Within DD-r2SCAN, Si on the N site neighboring a N-site vacancy in beta-silicon nitride (on N bonded to 3 Si at 1.73 Å on average and N bonded to 3 Si at 1.74 Å on average, magnetization 1 μB per cell at charge +1 and 0 μB per cell at charge 0, not the lowest-energy form at charge +1) (remark: such values missed their lab check) is found to have an emission width at 0 K (electron capture at charge +1) of 0.62 eV and an emission width at 0 K (hole capture at charge 0) of 0.53 eV.

Within DD-r2SCAN, an interstitial Ag atom in baddeleyite-type hafnia (net magnetization 1 μB (q = 0), 0 μB (q = -1)) (remark: one charge is never the lowest (negative U); one vibration describes it poorly; the host also self-traps holes; such values missed their lab check) is found to have an emission width at 0 K (hole capture at charge -1) of 0.47 eV.

Mn at a substitutional site in c-silicon (net magnetization 3 μB (q = 0), 4 μB (q = -1)) was studied in r²SCAN (remark: may be a broken-symmetry spin state; such values missed their lab check), where its emission width at 0 K (electron capture at charge 0) equals 0.07 eV.

Interstitial Ir in 4H-SiC (P63mc) (net spin 1 μB at charge +2 and 0 μB at charge +1, in a metastable form at charge +2) was studied in DD-r2SCAN (remark: one charge is never the lowest (negative U); such values missed their lab check), where its emission width at 0 K (electron capture at charge +2) equals 0.36 eV.